crystal & symmetry & system & functional & p contribution to the site's PAW-sphere spin magnetisation [electrons] \\
\hline
β-Ga2O3 & C2/m & Be on Ga's site next to Fe on Ga's site, charge -1, spin 5/2, on the Ga site with 4 O at a mean 1.84 Å and the Ga site with 6 O at a mean 2.00 Å, about C1 symmetry, nucleus: O with 3 Ga at 1.87 to 2.08 Å and 1 Fe at 2.13 Å, 2.13 Å from the atom with the most spin & HSE06 & 0.052 \\
sapphire (Al2O3) & - & calcium–zinc defect pair (Ca_Al–Zn_Al), charge -1, spin 1/2, about C1 symmetry, nucleus: O with 2 Al at 1.84 to 1.90 Å, 1 Zn at 2.04 Å and 1 Ca at 2.12 Å, 2.2 Å from the atom with the most spin & HSE06 & 0.366 \\